We ran HSE06 on r²SCAN geometries on an O atom (bonded to 2 Ga and 1 Zn; 2.81 Å from the defect) at an O vacancy holding one H (charge +1; as H on metal; the missing O was bonded to 1 In and 2 Ga; nearest metals Ga at 1.7 Å, In at 2.2 Å, Ga at 2.5 Å, Zn at 3.0 Å and Ga at 3.5 Å) in amorphous InGaZnO4 of low density (5.53 g/cm³) (remark: such values missed their lab check; a learned potential made the glass) and found that its C_Q (e²qQ/h) of ¹⁷O is 5.03 MHz.